First-principles data

Q: What does WC give for SrPbZr2O6 (Pmm2)?
A: The computed band gap is 3.4 eV.

Task: estimate the MACE-MPA-0 (machine-learned potential) result for Ni4Bi3Sb (P-3m1) (P-3m1 order with 25% unlike pairs).
Answer: mean atomic volume 19 Å3/atom

Task: estimate the PBE+U result for Ba2RhCrO5 (Fmmm).
Answer: mean atomic volume 16 Å3/atom

Task: estimate the GGA-PBE result for Mg₃Fe₂Ga₇ (C2/c).
Answer: mean atomic volume 17 Å3/atom